crystal, symmetry, system, theory, result
Hf4SnC2Se, P-6m2, "Br substituting for Se, 1 in 4", r2SCAN, DOS within ~0.4 eV of EF 0.286 states/eV per atom
Ti2GeO6, C2/c, "Al substituting for Ge, 1 in 4", LDA, M_tot per cell 1 μB; largest single-site spin moment (m_max) 0.197 μB